According to r2SCAN meta-GGA, AlAu<sub>3</sub> [No. 221] has a lowest zone-center optical phonon frequency (negative if imaginary) of 38.72 cm⁻¹.
At the DFT (PBEsol) level, PbZn<sub>2</sub>SeTe<sub>2</sub> [No. 8] (at the lattice parameters of PbCd<sub>2</sub>SeTe<sub>2</sub>) shows a lowest zone-center optical phonon frequency (negative if imaginary) of 38.29 cm⁻¹.
According to DFT (PBEsol), TaRuRhAl [No. 119] has a lowest zone-center optical phonon frequency (negative if imaginary) of 146.0 cm⁻¹.
At the GFN1-xTB (tight binding) level, InB4N5 [I-4m2] shows a lowest zone-center optical phonon frequency (negative if imaginary) of 116.7 cm⁻¹.